Calculated properties

Al8SbAs7 (F-43m), Ga on Al's site, an ordered alloy, on the 16e site with 3 As + 1 Sb neighbours at a mean 2.49 Å
functional: HSE
closest gallium–arsenic distance, charge state 0: 2.46 Å
Ga dopant offset from the lattice site at q = 0: 0.01 Å